Simulation summary

Compound, Symmetry, Case, Functional, Electron affinity [eV]
(110) RbK4F5 surface, No. 12, 10.8 Å thick layer, r²SCAN+D4, 0.57
(010) CuNbO3 surface, No. 2, 18.0 Å thick layer, HSE06, 3.76
(001) scheelite-type potassium pertechnetate surface, -, 6.3 Å thick layer, HSE06, 3.80
(010) Li3BrI2 surface, No. 44, 13.1 Å thick layer, MGGAC, 1.52